DFT results

K2InPuBr6 (space group P21/c) was studied in r2SCAN+rVV10, where its magnetisation equals 0.17 T.
MgRuZn2 (space group P4/mmm) was studied in r²SCAN, where its magnetisation equals 0.096 T and its spin polarisation at Fermi level equals -27 %.
Within r2SCAN+U, Sr4Fe3MoO12 (space group P4/mmm) is found to have a magnetisation of 0.19 T.
MnAg2Au6 (space group C2/m) was studied in r²SCAN, where its magnetisation equals 0.33 T and its spin polarisation at Fermi level equals -4 %.
Sr12RhBi6 (space group R-3) was studied in r2SCAN+rVV10, where its magnetisation equals 0.012 T and its spin polarisation at Fermi level equals -19 %.
Ti4Mn3Ga (space group Pmmm) was studied in r²SCAN, where its magnetisation equals 0.23 T and its spin polarisation at Fermi level equals -50 %.
CoNi2Pd6 (space group Fmmm) was studied in r²SCAN, where its magnetisation equals 0.57 T and its spin polarisation at Fermi level equals -71 %.
NiNF (space group P-3m1) was studied in r2SCAN+rVV10, where its magnetisation equals 0.40 T.